Simulation summary

Mo₂TiWTe₈ [#8] / rVV10 / electronic DOS in a window of about ±0.4 eV centered on the Fermi energy 0.417 states/eV per atom
YB₂C₂ [#127], La-for-Y substitution, 1 in every 8 substituted / DFT (PBEsol) / electronic DOS in a window of about ±0.4 eV centered on the Fermi energy 0.173 states/eV per atom
CSi₃ [#156] / DFT (PBE) / electronic DOS in a window of about ±0.4 eV centered on the Fermi energy 0.191 states/eV per atom
A15 IrCr₃ / DFT-LDA / electronic DOS in a window of about ±0.4 eV centered on the Fermi energy 1.383 states/eV per atom
Hf₄C₃N [#221] / rSCAN / electronic DOS in a window of about ±0.4 eV centered on the Fermi energy 0.176 states/eV per atom
TiZr₃Hf₂C₂N₄ [#38] / revTPSS (remark: doubtful: the k-mesh, or the interpolation on it, may be too coarse) / electronic DOS in a window of about ±0.4 eV centered on the Fermi energy 0.286 states/eV per atom
AlB2-type ZrB₂, neutral Zr-site vacancy, 24-atom supercell / r2SCAN meta-GGA / electronic DOS in a window of about ±0.4 eV centered on the Fermi energy 0.170 states/eV per atom
Al₆NbTa [#12] / SCAN / electronic DOS in a window of about ±0.4 eV centered on the Fermi energy 0.138 states/eV per atom
PtSc₂ [#62], (001) surface, slab thickness = 4.1 Å / DFT (PBE) / electronic DOS in a window of about ±0.4 eV centered on the Fermi energy 0.950 states/eV per atom
rock-salt ZrN [Fm-3m], C substituting for N, 25% C / DFT-LDA / electronic DOS in a window of about ±0.4 eV centered on the Fermi energy 0.283 states/eV per atom
HgPt₂Fe [#123] / r2SCAN meta-GGA / electronic DOS in a window of about ±0.4 eV centered on the Fermi energy 0.506 states/eV per atom / spin polarisation of the electronic states near the Fermi level -52.65 % / maximum atom-resolved spin moment 3.476 μB
NbTaHfC₃ [#156], neutral C-site vacancy (next to 3 Hf and 3 Ta), 24-atom supercell / DFT-LDA / electronic DOS in a window of about ±0.4 eV centered on the Fermi energy 0.316 states/eV per atom
MoN [P31c] / DFT (PBE) / electronic DOS in a window of about ±0.4 eV centered on the Fermi energy 0.394 states/eV per atom
La6In2CO [P4/mmm], Ba substituting for La (next to 2 C), 3.33% Ba / DFT (PBE) / electronic DOS in a window of about ±0.4 eV centered on the Fermi energy 0.684 states/eV per atom
SrHfRu2Si2 [P4mm] / DFT (PBEsol) / electronic DOS in a window of about ±0.4 eV centered on the Fermi energy 0.666 states/eV per atom
YAgGe [P31m], Si substituting for Ge (next to 3 Ag and 6 Y), 1 in 9 / DFT (PBE) / electronic DOS in a window of about ±0.4 eV centered on the Fermi energy 0.185 states/eV per atom
TaHfSe₄ [#164], neutral Ta-site vacancy, 24-atom supercell / r2SCAN+D3(BJ) / electronic DOS in a window of about ±0.4 eV centered on the Fermi energy 0.296 states/eV per atom
Ti₂Hf₂CN₃ [#160], neutral Ti-site vacancy (next to 3 C and 3 N), 32-atom supercell / DFT (PBEsol) / electronic DOS in a window of about ±0.4 eV centered on the Fermi energy 0.300 states/eV per atom
Ni₇PdGe₄Si₄ [#6] / DFT (PBEsol) / electronic DOS in a window of about ±0.4 eV centered on the Fermi energy 0.294 states/eV per atom
TaTiSi₄ [#12] / revPBE / electronic DOS in a window of about ±0.4 eV centered on the Fermi energy 0.412 states/eV per atom
fcc In, Sb substitutional, 1 in every 27 substituted / DFT (PBE) / electronic DOS in a window of about ±0.4 eV centered on the Fermi energy 0.456 states/eV per atom
W₃TiC₂N₂ [#156] / DFT (PBEsol) / electronic DOS in a window of about ±0.4 eV centered on the Fermi energy 0.321 states/eV per atom
D88 Ti₅Si₃ / r2SCAN meta-GGA / electronic DOS in a window of about ±0.4 eV centered on the Fermi energy 0.634 states/eV per atom
HfW₂TiSi₄ [#25] / DFT-LDA / electronic DOS in a window of about ±0.4 eV centered on the Fermi energy 0.494 states/eV per atom
HfTiSi2 [P21/m] / DFT (PBE) (remark: doubtful: the average over energy may be far from the value at the Fermi level itself, and can even change the other way) / electronic DOS in a window of about ±0.4 eV centered on the Fermi energy 0.371 states/eV per atom
Fe [#139], neutral O interstitial defect, 32-atom supercell / optB86b-vdW / electronic DOS in a window of about ±0.4 eV centered on the Fermi energy 1.337 states/eV per atom / spin polarisation of the electronic states near the Fermi level 2.66 % / total spin moment per cell 3.95 μB / maximum atom-resolved spin moment 1.642 μB
GaZn₂CuSe₄ [#160], Al-for-Zn substitution (site 1 of 2), (0001) biaxial strain ε_∥ = +1% (ordered-cell indexing), 25% Al / DFT (PBEsol) / electronic DOS in a window of about ±0.4 eV centered on the Fermi energy 0.302 states/eV per atom
Pt₂S₃Te [#156], neutral Pt-site vacancy (next to 3 S and 3 Te), 24-atom supercell / PBE+D3(BJ) / electronic DOS in a window of about ±0.4 eV centered on the Fermi energy 0.291 states/eV per atom
Sn₅CdO₆ [#6], N-for-O substitution (site 3 of 6), N doping level: 16.7% / r2SCAN+rVV10 / electronic DOS in a window of about ±0.4 eV centered on the Fermi energy 0.147 states/eV per atom
WMo2ReS8 [Pmm2], Sc substituting for Mo (site 1 of 2), 1 in 4 / r2SCAN+D3(BJ) (remark: doubtful) / electronic DOS in a window of about ±0.4 eV centered on the Fermi energy 0.136 states/eV per atom
Al₂Rh [#225] / AM05 / electronic DOS in a window of about ±0.4 eV centered on the Fermi energy 0.420 states/eV per atom
Nb₂TaCN₂ [#71] / r2SCAN+rVV10 / electronic DOS in a window of about ±0.4 eV centered on the Fermi energy 0.421 states/eV per atom